Calculated properties

1. a-HfO2/a-In2O3 interface with a nearby oxygen vacancy, 1.0 Å into the amorphous HfO2 from interface 1, total charge 0, reaction: the O vacancy + H2 → 2 H on its cations: r2SCAN (remark: one path at one site in one model; an end point may not be fully relaxed; may include a change elsewhere in the stack; more than one step, with one saddle converged; not checked against measurements) energy of the transition state with respect to the neutral site plus free H2 1.23 eV